| crystal | case | functional | remark | isotropic ¹⁹⁷Au hyperfine coupling a [MHz] | axial ¹⁹⁷Au hyperfine coupling b (A∥ = a + 2b) [MHz] |
|---|---|---|---|---|---|
| antiferrodistortive SrTiO3 | point defect Au_{Ti}, charge 0, spin 1/2, about C1 symmetry, nucleus: Au with 6 O at 1.98 to 2.15 Å, part of the defect and with the most spin | HSE06 | transition-metal guests' couplings missed their lab check; this charge is never the stable one; some of the distortion may be the host's own; the orbital term is left out, and may be large | -58.4 | 19.9 |
| AlN | point defect Au_{Al}, charge 0, spin 1, about C1 symmetry, nucleus: Au with 4 N at 2.11 to 2.18 Å, part of the defect and with the most spin | HSE06 | transition-metal guests' couplings missed their lab check; the orbital term is left out, and may be large | -104 | -6.04 |